Calculated properties

With a learned potential, we obtain for amorphous SrAlSiOx (Sr:Al:Si = 50:28:22) a mass density ρm of 3.670 g cm⁻³, a number density of 65.78 atoms/nm³ and a cation coordination number (average) of 5.40. With r2SCAN with HSE06's shift, we obtain for amorphous Ge22Se55Te23 (remark: a learned potential made the glass) a refractive index at 1550 nm of 2.884. Calculations on amorphous As–Se (15 at.% As and 85 at.% Se) with r2SCAN+D3 (remark: a learned potential made the glass) yield an energy of formation of 0.0569 eV per atom. Calculations on amorphous Si0.161C0.839:H (38 at.% H, ρ = 2.538 g/cm³) with r2SCAN+rVV10 (remark: a learned potential made the glass) yield a Young's modulus (Y) of 272 GPa, an avg. bond length of 1.650 Å and a hydrostatic stress (compression positive) of 21 GPa. With r2SCAN+rVV10, we obtain for amorphous InSnGeGaOx (In:Sn:Ge:Ga = 43:30:16:11) (remark: a learned potential made the glass) a material density of 6.337 g cm⁻³, a Young's modulus (Y) of 108 GPa, an avg. CN of cations of 5.49, an avg. bond length of 2.062 Å and a formation energy E_f of -1.79 eV per atom. With r2SCAN+D3, we obtain for amorphous Si–Se (15 at.% Si and 85 at.% Se) (remark: a learned potential made the glass) an energy of formation of -0.129 eV per atom. With r2SCAN, we obtain for amorphous Fe–Ti–B (62 at.% Fe, 12 at.% Ti and 26 at.% B) (remark: a learned potential made the glass) a material density of 6.758 g cm⁻³, a mean coordination number of 12.1, an avg. bond length of 2.468 Å and a formation energy E_f of -0.0825 eV per atom. With r2SCAN+rVV10, we obtain for amorphous silicon nitride (Si3N4) (remark: a learned potential made the glass) a material density of 3.105 g cm⁻³, a Young's modulus (Y) of 275 GPa, an avg. CN of cations of 4.03, an avg. bond length of 1.742 Å and a formation energy E_f of -1.08 eV per atom. Calculations on amorphous Ge49Sb17Se34 with r2SCAN with HSE06's shift (remark: a learned potential made the glass; this method failed a lab check: Tauc gap, between like materials) yield a computed Tauc-plot optical bandgap of 0.472 eV. With r2SCAN+rVV10, we obtain for amorphous TaHfOx (Ta:Hf = 92:8) (remark: a learned potential made the glass) a material density of 7.577 g cm⁻³, a Young's modulus (Y) of 99.7 GPa, an avg. CN of cations of 5.61, an avg. bond length of 1.970 Å and a formation energy E_f of -3.07 eV per atom. With r2SCAN, we obtain for amorphous TaZnTiGeOx (Ta:Zn:Ti:Ge = 52:19:17:12) (remark: a learned potential made the glass) a low-frequency dielectric constant of 18.0. Calculations on amorphous AlSiPOx (Al:Si:P = 48:47:5) with r2SCAN+rVV10 (remark: a learned potential made the glass) yield a material density of 2.435 g cm⁻³, a Young's modulus (Y) of 79.9 GPa, an avg. CN of cations of 4.13, an avg. bond length of 1.696 Å and a formation energy E_f of -3.00 eV per atom. With r2SCAN+rVV10, we obtain for amorphous In44Zn31Sn13Ga12 oxide (remark: a learned potential made the glass) a material density of 6.422 g cm⁻³, a Young's modulus (Y) of 114 GPa, an avg. CN of cations of 5.14, an avg. bond length of 2.077 Å and a formation energy E_f of -1.75 eV per atom. Calculations on amorphous In41Sn36Al23 oxide with r2SCAN with HSE06's shift (remark: a learned potential made the glass) yield a refractive index at 633 nm of 2.005. Calculations on amorphous SiAlTiOx (Si:Al:Ti = 53:27:20) with r2SCAN (remark: a learned potential made the glass) yield a low-frequency dielectric constant of 6.22. With r2SCAN, we obtain for amorphous AlHfYSrOx (Al:Hf:Y:Sr = 60:29:6:5) (remark: a learned potential made the glass) a low-frequency dielectric constant of 11.8. With r2SCAN with HSE06's shift, we obtain for amorphous Sb53Ge13Se34 (remark: a learned potential made the glass) a refractive index at 1550 nm of 4.976. Calculations on amorphous indium zinc oxide (In0.57Zn0.43O1.285) with r2SCAN with HSE06's shift (remark: a learned potential made the glass) yield a refractive index at 633 nm of 2.162. With r2SCAN+rVV10, we obtain for amorphous Si50N25H17O8 at 2.467 g/cm³ (remark: a learned potential made the glass) a Young's modulus (Y) of 132 GPa, a mean coordination number of 3.52, an avg. bond length of 1.942 Å, a formation energy E_f of -0.706 eV per atom and a hydrostatic stress (compression positive) of 0.79 GPa. With r2SCAN, we obtain for amorphous ZnSnGaOx (Zn:Sn:Ga = 55:24:21) (remark: a learned potential made the glass) a low-frequency dielectric constant of 14.2. With r2SCAN+rVV10, we obtain for amorphous ScTaHfOx (Sc:Ta:Hf = 44:31:25) (remark: a learned potential made the glass) a material density of 6.791 g cm⁻³, a Young's modulus (Y) of 123 GPa, an avg. CN of cations of 6.03, an avg. bond length of 2.066 Å and a formation energy E_f of -3.51 eV per atom. Calculations on amorphous Ti50Zr30Hf20 oxide with r2SCAN with HSE06's shift (remark: a learned potential made the glass) yield a computed Tauc-plot optical bandgap of 4.21 eV and a refractive index at 633 nm of 2.276. With r2SCAN, we obtain for amorphous ZnSiOx (Zn:Si = 70:30) (remark: a learned potential made the glass) a low-frequency dielectric constant of 9.97. With r2SCAN, we obtain for amorphous TaBaOx (Ta:Ba = 81:19) (remark: a learned potential made the glass) a low-frequency dielectric constant of 18.2.